monoclinic HfO2 (space group P21/c, monoclinic), (Ca_{Hf}–C_{O}) defect complex, charge 0, spin 1, on the O site with 3 Hf at a mean 2.08 Å, about C1 symmetry, nucleus: Hf with 6 O at 2.02 to 2.28 Å and 1 C at 2.51 Å, 2.51 Å from the atom with the most spin by HSE06 (remark: the isotropic part lacks core polarization) -> ¹⁷⁷Hf A-tensor eigenvalue of smallest magnitude 40.8 MHz, hafnium-177 hyperfine interaction tensor eigenvalue with the middle absolute value 41.0 MHz, ¹⁷⁷Hf principal hyperfine coupling constant (largest in magnitude) 54.6 MHz
α-Al2O3 (space group R-3c), Hf on Al's site next to interstitial O, charge +2, spin 1/2, about C1 symmetry, nucleus: Hf with 7 O at 1.98 to 2.45 Å, part of the defect, 2.45 Å from the atom with the most spin by HSE06 (remark: the isotropic part lacks core polarization) -> ¹⁷⁷Hf A-tensor eigenvalue of smallest magnitude -3.17 MHz, hafnium-177 hyperfine interaction tensor eigenvalue with the middle absolute value -3.41 MHz, ¹⁷⁷Hf principal hyperfine coupling constant (largest in magnitude) -4.17 MHz
ordered Hf0.5Zr0.5O2 (space group Pc, monoclinic), (W_{Hf}–Sr_{Hf}) defect complex, polar orthorhombic phase, Hf and Zr in alternate (001) planes, charge -2, spin 1, about C1 symmetry, nucleus: Hf with 7 O at 2.04 to 2.25 Å, 3.49 Å from the atom with the most spin by HSE06 (remark: hardly checked against measurements for such a metal; the isotropic part lacks core polarization) -> ¹⁷⁷Hf A-tensor eigenvalue of smallest magnitude 6.29 MHz, hafnium-177 hyperfine interaction tensor eigenvalue with the middle absolute value 6.59 MHz, ¹⁷⁷Hf principal hyperfine coupling constant (largest in magnitude) 7.49 MHz
alpha-quartz SiO2 (space group P3221), Hf on Si's site next to interstitial Cu, charge +2, spin 1/2, about C1 symmetry, nucleus: Hf with 4 O at 1.88 to 2.02 Å, part of the defect, 2.97 Å from the atom with the most spin by HSE06 (remark: hardly checked against measurements for such a metal; the isotropic part lacks core polarization) -> ¹⁷⁷Hf A-tensor eigenvalue of smallest magnitude -5.91 MHz, hafnium-177 hyperfine interaction tensor eigenvalue with the middle absolute value -7.01 MHz, ¹⁷⁷Hf principal hyperfine coupling constant (largest in magnitude) -7.27 MHz